Computed values

- AuHg [P63/mmc]: r2SCAN incompressibility 77 GPa
- InGeTe3 [R-3]: r2SCAN rigidity modulus 11 GPa, tensile modulus 28 GPa
- chalcopyrite BeSnP2, Li on the Be site (LiBe): the study of a defect (r2SCAN, against HSE06's band edges) defect formation energy at mid-gap under the most favorable growth conditions 0.87 eV
- Mg3CdSe4 [P-43m]: DD-RSH-CAM bandgap calculated with the DD-RSH-CAM functional 3.85 eV
- CdZnGe2P4 [I-4], (100) surface: r2SCAN ionization potential 5.2 eV
- HgBeTe2 [I-42d]: G0W0@r2SCAN quasi-particle gap from single-shot GW 2.09 eV
- YHf3N4 [Pm-3m]: r2SCAN calculated band gap 0.0 eV
- NiPdAl2 [P4/mmm]: r2SCAN mean atomic volume 13 Å³/atom